crystal; symmetry; system; functional; result
Hg3WO6 (mercury tungsten oxide); P-1, #2; -; a photodiode's simulation (drift-diffusion, with HSE06's gap and AMSET on r²SCAN's bands); "photodiode bandwidth 0.75 GHz; bandwidth-efficiency product 0.75 GHz; saturation current density 81.2 A/cm²; quantum efficiency at 355 nm 100 %"
Ba2SrMoO6 (barium strontium molybdenum oxide); P2_1/c, #14; wavelength: 248, thickness: 2000, diameter: 50, bias: 3, gap: HSE06, bands: hse06; a photodiode's simulation (drift-diffusion, with HSE06's gap and carriers and r²SCAN's spectrum); "photodiode bandwidth 1.04 GHz; quantum efficiency at 248 nm 100 %; bandwidth-efficiency product 1.04 GHz; saturation current density 162.6 A/cm²"